Simulation summary

PBEsol gives Cu2 Hf5 Pd6 Ti12 in I4/mmm, #139 an average volume per atom of 16 Å³ per atom.

r2SCAN predicts that Fe2 Ga1 Sm5(100) surface in I4/mcm, #140 has a specific surface energy of 1.0 J/m^2.

r2SCAN predicts that Al2 O5 Sr2 in P21/c, #14 has an average volume per atom of 14 Å³ per atom.

r2SCAN predicts that Ga2 Sn2 Ti1 in P2, #3 has a crystal density of 6.04 g/cm3, a decomposition energy (negative if stable) of 104 meV per atom, a cohesive energy of 3.56 eV atom⁻¹ and a DOS(EF) of 0.35 per eV per atom.

r2SCAN gives B18 C3 Tm1 in C2/c, #15 a crystal density of 4.02 g/cm3 and a decomposition energy (negative if stable) of -27 meV per atom.

r2SCAN gives Ba1 Hf1 O6 W1 in P-1, #2 a ΔEf of -3.1 eV atom⁻¹.

r2SCAN+rVV10 predicts that P1 Rb1 S2 Sc2 in P-3m1, #164 has a net magnetization of 0.0 μB/atom.

r2SCAN gives N4 O1 Ti4 in Cmcm, #63 a ΔEf of -2.0 eV atom⁻¹.

HSE06 gives Cs1 Fe1 Mo1 O5 in Cmcm, #63 a calculated direct gap Eg^dir of 2.75 eV.

r2SCAN gives Cu1 O2 Pb1 in Imma, #74 a rigidity modulus of 31 GPa and an elastic modulus of 84 GPa.

r2SCAN+U predicts that Co1 O1 in P42/mnm, #136 has an energy gain of the most stable altermagnetic configuration over the lowest non-altermagnetic one of -17.2 meV per magnetic atom.

r2SCAN+U predicts that Co3 Fe8 O16 Zn1 in R3m, #160 has a net magnetization of 1.1 μB/atom.